{"formula": "ordered Al₀.₅In₀.₅Pt", "sg": "Cmcm", "xc": "LDA", "mean atomic volume [A^3/atom]": 17}
{"formula": "Cu₄SnSb₁₀", "sg": "R3m", "xc": "r2SCAN", "mean atomic volume [A^3/atom]": 32}
{"formula": "In4NP3", "sg": "R3m", "case": "+1% biaxial strain in the (0001) plane", "xc": "r2SCAN", "mean atomic volume [A^3/atom]": 23}
{"formula": "AgIn₂SbTe₂", "sg": "I-4m2", "xc": "LAK", "mean atomic volume [A^3/atom]": 37}